Simulation summary

1. NaHg (Cmcm), (001) surface, 5.1 Å film: r2SCAN+D4 (remark: doubtful) vacuum work function 2.66 eV
2. Cs₄HCl₂Br (P2/m): r²SCAN lattice parameter along the a axis 8.566 Å, b-axis length 4.949 Å, length of lattice vector c 8.581 Å
3. RhPdAs, slab cut parallel to the (100) plane, approximately 8 Å thick, indexed in the ordered unit cell, with Ir on the outermost Rh sites: PBEsol+DMFT calculated E_gap 0.00 eV
4. Mn₂SbVO₆ (P2₁/c): GGA-PBEsol (remark: not the ground state) atomic volume 10.7 Å^3/atom
5. ordered Mg₀.₅Zn₀.₅Na₂SiSe₄ (Amm2): r²SCAN alloy formation enthalpy from the I4̄2m parent compounds MgNa₂SiSe₄ and ZnNa₂SiSe₄ 1.968 meV per atom
6. LaPtInGa2 (P4/nmm): PET-MAD-S 1.6 (machine-learned potential) (remark: without LO-TO splitting) top zone-centre optical mode 215 cm^-1
7. Heusler TiCo2Al (Fm-3m), Hf substituting for Co, 1 in 16: DFT-LDA (remark: doubtful: it includes the strain energy of another functional's geometry) substitution energy 3.20 eV
8. L12 TaCo3 (Pm-3m), Ca substituting for Ta, 1 in 8: r²SCAN substitution energy 3.82 eV
9. CaRhSn2 (Cmcm), (001) surface, 14.9 Å film: r2SCAN+SOC vacuum work function 4.11 eV
10. InGaAsSb (Cm), (010) surface, 4.3 Å film: r²SCAN average nearest-neighbour interatomic distance 2.516 Å, slab thickness between the outermost nuclei 3.301 Å, smallest interatomic separation 2.397 Å
11. Mg4Au3Bi (R-3m): AM05 D(E) averaged from about 0.4 eV below to about 0.4 eV above EF 0.298 states/eV per atom
12. strontium dialuminate (C2/c), Y_Sr center, 1 out of 4: HSE calculated largest spacing between adjacent energy levels near the Fermi level 5.311 eV, calculated highest occupied to lowest unoccupied eigenvalue gap 0.000 eV; vs observed: SrAl4O7 (C2/c): optical gap 5.11 eV (powder, doped with 15% Dy3+, combustion synthesis, UV absorption)
13. Ba₆PtS₅(010) (C2/m), 20.1 Å thick layer: HSE12s+SOC ionization energy 4.51 eV
14. MnNiS₄ (C2/m): r2SCAN+rVV10 D(E) averaged from about 0.4 eV below to about 0.4 eV above EF 0.332 states/eV per atom, spin polarization near EF -24.20 %, largest local spin magnetic moment μ_spin 2.966 μ_B
15. CoPt₃Ni₃(112̄0) (R3m), 4.0 Å thick layer: GAM vacuum work function 4.68 eV
16. TiW(110) (Cmme), 7.7 Å thick layer: GGA-PBEsol E_surf 2.90 J/m²
17. La₄HfAs₅(100) (I4), 14.1 Å thick layer: GGA-PBEsol E_surf 0.97 J/m²
18. Fe2CoAl (F-43m), (110) surface, 6.0 Å film: HISS (remark: doubtful: the cells may be in different spin or electronic states, so their differences needn't come from the stated change) D(E) averaged from about 0.2 eV below to about 0.2 eV above EF 0.253 states/eV per atom, spin polarization near EF 9.06 %, largest local spin magnetic moment μ_spin 3.182 μ_B
19. KNaCa2Br6 (R3): HSE06+BSE index of refraction n at a wavelength of 589 nm accounting for electron-hole attraction 1.896
20. MgCuSb (Cmc2₁), neutral Mg_Cu center, 24 atoms per supercell: r²SCAN average nearest-neighbor outward relaxation at the defect site 0.118 Å, displacement d_max of the most displaced host atom 0.182 Å
21. ordered Ga₂.₅Al₀.₅N₂P (P3), Ge_N center (next to 1 Al and 3 Ga), 1 out of 12: HSE calculated largest spacing between adjacent energy levels near the Fermi level 0.606 eV, calculated highest occupied to lowest unoccupied eigenvalue gap 0.606 eV, total magnetization of the cell 1 μ_B, largest local spin magnetic moment μ_spin 0.200 μ_B
22. WTi₂VC₄ (R3̄m): r²SCAN lattice parameter along the a axis 3.024 Å, length of lattice vector c 29.85 Å
23. RbVCl₆ (C2/m): r²SCAN (remark: doubtful) CBM effective mass 2.31 m0
24. Sc₂Ag₃(110) (I4/mmm), 9.8 Å thick layer: r²SCAN E_surf 1.21 J/m²